amorphous ternary oxide containing indium and gallium in a mole ratio of 1 to 1, H atom (of a hydroxyl; nearest O at 0.981 and 1.78 Å; its O has In at 2.07 Å (which has 4 O), In at 2.18 Å (5 O)) at interstitial H (charge +1; as a hydroxyl; nearest metals In at 2.6 Å, In at 2.7 Å, Ga at 2.8 Å, In at 2.8 Å and Ga at 2.9 Å) / r²SCAN (remark: such values missed their lab check, which had only other elements; a learned potential made the glass) / ²H QCC (C_Q) 0.240 MHz / EFG asymmetry parameter η 0.07
SiO2 on Ge(001), model's only Ge atom bonded to two Ge, one O and one Si in the Ge in a stack / PBEsol on HSE06 geometries (remark: atoms' shifts narrowly missed their lab check; one small model of the interface) / initial-state Ge 2p binding-energy shift (relative to the mean line inside the Ge) -0.09 eV
hexagonal MoP (space group P-6m2), isolated 3.02 nm thick (0001) slab, atomic layers: 19, termination: Mo on both faces / PBEsol on rescaled r²SCAN geometries (remark: this method missed its lab check on elements' work functions) / work function Φ 4.17 eV
methyl-terminated amorphous SiO2 with residual OH (2.8 Si-CH3 and 1.4 OH per nm²), a model of SiOCH, RuO4 adsorbed on a full inhibitor layer of butylphosphonic acid (bound by BuPO3H2 + OH* → PC4H10O3* + H2O; 0.7 per nm²), cell footprint 1.45 nm², gas pressure set to 10 Pa / transition-state theory on rev-vdW-DF2//r²SCAN+rVV10 (remark: not checked against measurements; one patch of a glass that a learned potential made; the slab may have a lower form; with estimated vibrations) / base-10 logarithm of the equilibrium fractional coverage of the intact adsorbate at 250 °C, without reactions -9.2
the gas-phase reaction WOF2 → WF2 + O / r²SCAN+rVV10//PBE0-D3(BJ) (remark: not checked against measurements; spin-orbit coupling is treated only roughly; a ground state's spin is unsure) / ΔrH(298 K) 782.7 kJ mol⁻¹
low-density non-crystalline InGaZnO4 (mass density 5.53 g/cm³), In atom (neighbours O at 2.05, 2.06, 2.10 and 2.11 Å; H at 2.43 Å; nearest metal Zn at 3.18 Å; 2.43 Å from the defect) at interstitial H (charge 0; as H on metal; nearest metals Zn at 1.7 Å, In at 2.4 Å, Zn at 2.7 Å, Zn at 3.0 Å and Zn at 3.8 Å) / r²SCAN (remark: a learned potential made the glass; the structure isn't a minimum in HSE06; this form is never the stable one in HSE06) / integrated s spin density within the atom's PAW sphere -0.004 electrons / p component of the local spin magnetization in the PAW sphere -0.006 electrons / d spin density integrated over the atom's PAW sphere 0.000 electrons
amorphous In-Ga-Zn oxide (In:Ga:Zn = 2:1:1), Ga atom (bonded to 5 O; 2.68 Å from the defect) at interstitial H (charge -1; as a hydroxyl; nearest metals Zn at 2.5 Å, Zn at 2.6 Å, Ga at 2.7 Å, In at 2.8 Å and Ga at 3.0 Å) / LAK on r²SCAN geometries (remark: such values missed their lab check; a learned potential made the glass; the structure isn't a minimum in HSE06; metals trap two of the electrons, and in HSE06 such forms are almost never as stable as charge +1; includes a lasting rearrangement of the glass) / nuclear quadrupole coupling constant C_Q of ⁷¹Ga 17.5 MHz
cubic Ni3Si (space group Pm-3m), silicon-on-nickel-site plus nickel monovacancy pair / r²SCAN (remark: this method missed its lab check on diffusion in compounds; uses lower magnetic states in which it wasn't relaxed) / effective E_f of the defect in stoichiometric material at 300 °C 2.32 eV